DFT results

* K3PaSn2S6 in C2/m, In on Sn's site, in the growth that favours it most: r2SCAN+rVV10 with HSE06 band edges formation energy with Fermi level at valence band top (charge +1) -0.22 eV, formation energy with Fermi level at valence band top (charge 0) 0.77 eV, formation energy with Fermi level at valence band top (charge -1) 1.79 eV